Compound	Space group	System	Theory	Remark	²⁵Mg isotropic hyperfine coupling constant [MHz]	Axial component b of the ²⁵Mg hyperfine tensor (A_∥ = A_iso + 2b) [MHz]
wurtzite aluminum nitride	-	(Mg(Al)–V(N)) defect complex, charge -1, spin 1/2, about Cs symmetry, nucleus: Mg with 3 N at 2.03 to 2.07 Å, part of the defect, 3.0 Å from the atom with the most spin	r2SCAN on HSE06 geometries	the isotropic part lacks core polarization	0.95	-0.88
zinc blende gallium(III) phosphide	-	(Mg(Ga)–V(P)) defect complex, charge -1, spin 1/2, about Cs symmetry, nucleus: Mg with 3 P at 2.52 to 2.55 Å, part of the defect, 3.28 Å from the atom with the most spin	PBEsol on HSE06 geometries	the isotropic part lacks core polarization	-0.19	-0.41
4H-SiC	P63mc	Mg on Si's site next to O on C's site, 4H polytype, charge -1, spin 1/2, on the hexagonal site of C and the quasi-cubic site of Si, about Cs symmetry, nucleus: Mg with 1 O at 2.05 Å and 3 C at 2.07 to 2.10 Å, part of the defect, 3.42 Å from the atom with the most spin	PBEsol on HSE06 geometries	the isotropic part lacks core polarization	-1.00	-0.10
m-zirconium dioxide	-	(C(O)–Mg(Zr)) defect complex, charge +1, spin 1/2, on the O site with 3 Zr at a mean 2.09 Å, about C1 symmetry, nucleus: Mg with 4 O at 1.95 to 2.05 Å and 1 C at 2.10 Å, part of the defect, 2.1 Å from the atom with the most spin	r2SCAN on HSE06 geometries	this charge is never the stable one; the isotropic part lacks core polarization	-40.6	-3.25
beta-Si3N4	P63/m	Al on Si's site next to Mg on Si's site, charge 0, spin 1/2, about C1 symmetry, nucleus: Mg with 4 N at 1.91 to 2.05 Å, part of the defect, 2.05 Å from the atom with the most spin	r2SCAN on HSE06 geometries	the isotropic part lacks core polarization	2.27	-0.13
rock salt magnesia	-	(Li(Mg)–Sc(Mg)) defect complex, charge +1, spin 1/2, about Cs symmetry, nucleus: Mg with 6 O at 2.01 to 2.21 Å, 2.21 Å from the atom with the most spin	DD-PBE0 on HSE06 geometries	HSE06, which gave the structure, may spread the hole too far; the isotropic part lacks core polarization	6.44	-0.78
monoclinic gallium(III) oxide	-	(Hf(Ga)–Mg(Ga)) defect complex, charge +1, spin 1/2, on the Ga site with 6 O at a mean 2.00 Å and the Ga site with 6 O at a mean 2.00 Å, about C1 symmetry, nucleus: Mg with 6 O at 1.98 to 2.12 Å, part of the defect, 2.12 Å from the atom with the most spin	DD-PBE0 on HSE06 geometries	the isotropic part lacks core polarization	2.08	-0.30